{"formula": "InGaZnO4 in a low-density amorphous state at 5.24 g/cm³", "case": "H atom (neighbours Ga at 1.62 Å (which has 3 O), Zn at 1.77 Å (4 O); nearest O at 2.50 and 2.60 Å) at interstitial H (charge -1; as H on metal; nearest metals Ga at 1.6 Å, Zn at 1.8 Å, Ga at 3.0 Å, Zn at 3.2 Å and Ga at 3.3 Å)", "xc": "r2SCAN", "remark": "such values missed their lab check, which had only other elements; a learned potential made the glass; usually not the lowest form at this charge", "C_Q(²H) [MHz]": 0.069, "quadrupolar asymmetry": 0.39}